We ran DFT (r2SCAN) on Gd2GeB2O8 (No. 60) and found that its hole mass (along b) is 7.5 m_e, its hole mass (along c) is 8.9 m_e and its hole mass (along a) is 16 m_e.

We ran DFT (r2SCAN) on HgGeF6 (No. 148) and found that its hole mass (in the ab plane) is 5.3 m_e and its hole mass (along c) is 6.4 m_e.

When TaInBi2O7 (No. 74) is calculated with DFT (r2SCAN), the hole mass (along a) is 1.7 m_e, the hole mass (along b) is 2.5 m_e and the hole mass (along c) is 12 m_e.

We ran DFT (r2SCAN) on YSc3S6 (P21/m) and found that its hole mass (at 3° from [10−1]) is 0.32 m_e, its hole mass (along b) is 1.4 m_e and its hole mass (at 4° from [101]) is 1.7 m_e.

When Ba2NAt (R-3m) is calculated with r²SCAN+rVV10, the hole mass (in the ab plane) is 1.6 m_e and the hole mass (along c) is 3.1 m_e.

We ran r²SCAN+U on WCrCoO6 (No. 102) and found that its hole mass (in the ab plane) is 3.4 m_e and its hole mass (along c) is 38 m_e.

When Sn3MnCs2O8 (No. 160) is calculated with r²SCAN+U, the hole mass (in the ab plane) is 2.0 m_e.

When C4H8N12O6 (No. 14) is calculated with r²SCAN+rVV10, the hole mass (at 9° from [10−1]) is 1.8 m_e, the hole mass (at 11° from [101]) is 3.3 m_e and the hole mass (along b) is 4.4 m_e.

When PaKAs2 (No. 166) is calculated with r²SCAN+rVV10, the hole mass (in the ab plane) is 1.2 m_e and the hole mass (along c) is 22 m_e.

When VRb2O2F3 (No. 62) is calculated with DFT (r2SCAN), the hole mass (along b) is 2.3 m_e and the hole mass (along a) is 19 m_e.

We ran r²SCAN+U on BaVP2O8 (No. 12) and found that its hole mass (along b) is 3.4 m_e and its hole mass (at 25° from a) is 48 m_e.

When Bi2Ba3 (No. 167) is calculated with r²SCAN+rVV10, the hole mass (in the ab plane) is 1.4 m_e and the hole mass (along c) is 1.6 m_e.